First-principles data

[DFT (r2SCAN)] cubic NiO, start: r²SCAN: energy gap Eg of the r²SCAN calculation used as input to G₀W₀ = 2.32 eV
[DFT (r2SCAN)] SnMgN2 (R-3m, No. 166): mass per unit volume = 6.35 g/cc, decomposition energy (negative if stable) = 68 meV/atom, cohesive energy = 4.06 eV atom⁻¹